DFT results

The (105) surface of MoW$_4$ in I4/mmm was studied in DFT (r2SCAN), where its surface formation energy equals 3.42 J/m^2. The (103) surface of RhNiTbAs$_2$ in P4/nmm (non-spin-polarized) was studied in DFT (r2SCAN), where its surface formation energy equals 1.08 J/m^2. The (102) surface of SnIn$_2$CrAs$_4$ in I-42m was studied in r2SCAN+rVV10, where its surface formation energy equals 0.72 J/m^2. The (121) surface of Sn$_{16}$PbCd$_7$Mg$_8$P$_{32}$ in P-4 was studied in DFT (r2SCAN) (remark: perhaps lowered by a distortion), where its surface formation energy equals 0.77 J/m^2. Within r2SCAN+U+rVV10, the (231) surface of Cu2SO4 in I41/a (remark: may be polar) is found to have a surface formation energy of 0.39 J/m^2. Within DFT (r2SCAN), the (211) surface of InAc$_3$N in Pm-3m (remark: perhaps lowered by a distortion) is found to have a surface formation energy of 0.80 J/m^2. Within DFT (r2SCAN), the (120) surface of Be$_2$BPN$_4$ in P2$_1$/c is found to have a surface formation energy of 1.44 J/m^2. Within DFT (r2SCAN), the (20-21) surface of barringerite (Fe$_2$P) is found to have a surface formation energy of 1.55 J/m^2.